{"compound": "trigonal ZnCo2 (01-13) surface", "space_group": "P-3m1, no. 164", "method": "r2SCAN+rVV10", "surface energy σ [J/m2]": 2.23}
{"compound": "orthorhombic SnAgLi2Ge", "space_group": "Imma, no. 74", "system": "without spin polarization", "method": "r2SCAN", "density [g/cc]": 5.47, "crystal binding energy relative to isolated atoms [eV/atom]": 2.90, "DOS at the Fermi level [per eV per atom]": 0.20}
{"compound": "orthorhombic PdCuO2", "space_group": "Pmmm, no. 47", "method": "r2SCAN", "ΔHf [eV/atom]": -0.66}
{"compound": "CoMnSe3", "space_group": "Pmn21", "method": "r2SCAN+rVV10", "remark": "the magnetic order is undecided", "maximum local magnetic moment [μB]": 4.23, "saturation magnetization [T]": 0.00, "magnitude of the spin polarisation of the Fermi-level density of states [%]": 0.00, "energy change from FM to the most stable non-FM ordering [meV per magnetic atom]": -109}